Computed values

We ran optB88-vdW//rev-vdW-DF2 on the reaction CH3C(C)C(C)CH3* → CH3C(C)CCH3* + C* on Ru(0001) (remark: the same calculation in rev-vdW-DF2 missed its lab check) and found that its forward activation barrier from the adsorbed reactant is 1.31 eV. We ran RPBE//rev-vdW-DF2 on Zn–Br bond scission of ZnBr* to Zn* + Br* over Mo(110) and found that its forward activation barrier from the adsorbed reactant is 0.05 eV.